- Si(100)-(2×1), with one Cl on each dimer atom, etch step Cl2(g) → Cl (on the site's neighbour Si) + Cl (on the site's own Si), with the surface's Si-Si parted (the first reaction of Cl2 near the Si-O back bond of (*O)(*Si)(*SiCl)SiCl; O inserted in one of its back bonds), 1.18 nm² cell: HSE06-D3(BJ)//r2SCAN+rVV10 (remark: not checked against measurements) adsorption energy before reaction (negative if bound) -0.21 eV, reaction energy (from the separated reactants to the product) -2.28 eV
- SiO2(101) surface in the α-cristobalite phase with a silanol number of 4.9 OH/nm² (single silanols), etch step (*O)3SiF + PF3(g) → (*O)2SiF2 + *OPF2 (PF3 breaking the Si-O back bond), supercell cross-section 1.63 nm²: HSE06-D3(BJ)//r2SCAN+rVV10 with a ωB97M-V cluster correction (remark: not checked against measurements) adsorption energy before reaction (negative if bound) -0.30 eV, reaction energy (from the separated reactants to the product) 0.52 eV